DFT results

* RhTaTi2 (#123): HSE06 C13 141.3 GPa, C33 241.9 GPa, C44 107.8 GPa, Poisson's ratio (Voigt–Reuss–Hill average) 0.299
* Ga2AlBN4 (P-42m): SOGGA C13 172.0 GPa, C33 331.8 GPa, C44 187.9 GPa, Poisson's ratio (Voigt–Reuss–Hill average) 0.247, Vickers hardness predicted by an empirical model 21.05 GPa, polycrystalline longitudinal sound velocity 9.034 km/s
* HfAg2Au (I4/mmm): r²SCAN C13 118.9 GPa, C33 157.0 GPa, C44 64.87 GPa, Poisson's ratio (Voigt–Reuss–Hill average) 0.374, polycrystalline longitudinal sound velocity 3.731 km/s, aggregate shear-wave velocity V_S 1.674 km/s
* CaMg2AsBi (#156): PBEsol C13 24.66 GPa, C33 73.23 GPa, C44 33.39 GPa, Poisson's ratio (Voigt–Reuss–Hill average) 0.233, polycrystalline longitudinal sound velocity 4.193 km/s, aggregate shear-wave velocity V_S 2.475 km/s
* Al4C2SSe (#82): PBEsol C13 86.89 GPa, C33 157.7 GPa, C44 90.26 GPa, Poisson's ratio (Voigt–Reuss–Hill average) 0.260, polycrystalline longitudinal sound velocity 7.832 km/s, aggregate shear-wave velocity V_S 4.460 km/s
* SnCo3Fe2 (#164): PBEsol C13 113.2 GPa, C33 298.6 GPa, C44 60.51 GPa, maximum local spin moment 2.844 μB, Poisson's ratio (Voigt–Reuss–Hill average) 0.331, polycrystalline longitudinal sound velocity 5.474 km/s
* Al3P2As (#119): PBEsol C13 62.02 GPa, C33 120.8 GPa, C44 56.62 GPa, Poisson's ratio (Voigt–Reuss–Hill average) 0.273, Vickers hardness predicted by an empirical model 6.609 GPa, polycrystalline longitudinal sound velocity 7.025 km/s
* MgLa2Y (P4mm): PBEsol C13 28.82 GPa, C33 41.81 GPa, C44 34.92 GPa, Poisson's ratio (Voigt–Reuss–Hill average) 0.237, polycrystalline longitudinal sound velocity 3.416 km/s, aggregate shear-wave velocity V_S 2.006 km/s
* PtMgP (#187): PBEsol C13 65.26 GPa, C33 89.71 GPa, C44 18.24 GPa, orientationally averaged unscreened plasma frequency 6.322 eV, bare in-plane plasma frequency ω_p,ab 6.880 eV, c-axis Drude plasma frequency 5.025 eV
* YBaTe2F (#123): PBEsol C13 12.33 GPa, C33 137.5 GPa, C44 15.04 GPa, Poisson's ratio (Voigt–Reuss–Hill average) 0.273, polycrystalline longitudinal sound velocity 3.991 km/s, aggregate shear-wave velocity V_S 2.230 km/s
* Al2InP2Sb (#119): LDA C13 52.89 GPa, C33 103.7 GPa, C44 48.20 GPa, Poisson's ratio (Voigt–Reuss–Hill average) 0.272, Vickers hardness predicted by an empirical model 5.701 GPa, polycrystalline longitudinal sound velocity 5.468 km/s
* Zn2BaSi (#166): HSE06 C13 24.23 GPa, C33 60.05 GPa, C44 22.85 GPa, Poisson's ratio (Voigt–Reuss–Hill average) 0.310, polycrystalline longitudinal sound velocity 3.631 km/s, aggregate shear-wave velocity V_S 1.905 km/s
* GaAlMn2LaB (#99): PBEsol C13 61.12 GPa, C33 194.8 GPa, C44 92.91 GPa, maximum local spin moment 1.287 μB, Poisson's ratio (Voigt–Reuss–Hill average) 0.210, polycrystalline longitudinal sound velocity 6.181 km/s
* ZnBeTe2 (#122): PBEsol C13 40.59 GPa, C33 82.29 GPa, C44 40.15 GPa, Poisson's ratio (Voigt–Reuss–Hill average) 0.261, polycrystalline longitudinal sound velocity 4.192 km/s, aggregate shear-wave velocity V_S 2.386 km/s
* PtRu3Gd2 (#166): r²SCAN (remark: doubtful) C13 101.6 GPa, C33 253.4 GPa, C44 60.89 GPa, maximum local spin moment 7.256 μB, Poisson's ratio (Voigt–Reuss–Hill average) 0.370, polycrystalline longitudinal sound velocity 4.229 km/s
* hexagonal Li3P (#194): PBEsol C13 3.80 GPa, C33 107.8 GPa, C44 25.82 GPa, Poisson's ratio (Voigt–Reuss–Hill average) 0.165, polycrystalline longitudinal sound velocity 7.726 km/s, aggregate shear-wave velocity V_S 4.894 km/s